DFT results

monoclinic hafnium dioxide, vanadium on the hafnium site, charge +2, spin 1/2, about C1 symmetry, nucleus: V with 6 O at 1.73 to 2.25 Å, part of the defect, 2.85 Å from the atom with the most spin by DD-PBE0 on HSE06 geometries (remark: transition-metal guests' couplings missed their lab check; a lower, rearranged state exists) -> ⁵¹V isotropic HFCC -3.31 MHz, axial anisotropy (A∥ − A_iso)/2 of the ⁵¹V hyperfine tensor 0.88 MHz